First-principles data

- Zr2CoNiGeSb (No. 160), (11-20) facet, ISPIN = 1: r2SCAN meta-GGA E_surf 2.02 J/m²
- Zn3WN4 (No. 215), (111) facet: r2SCAN meta-GGA (remark: may be polar) E_surf 1.51 J/m²